Calculated properties

With GGA-PBEsol, we obtain for Pb8Se3S3Te2 [F222] (remark: doubtful: the cell and its end members may not have kept one structure) a ΔH_mix relative to Pb₄Se₃Te (Fmmm) and Pb₄S₃Te (Fmmm) of 12.66 meV per atom.